Simulation summary

We ran r2SCAN meta-GGA on orthorhombic intermetallic Y2Zn2In (space group Cmmm, no. 65) and found that its mean Bader atomic volume of yttrium is 17.5 Å³, its mean Bader atomic volume of zinc is 22.0 Å³ and its mean Bader atomic volume of indium is 33.7 Å³.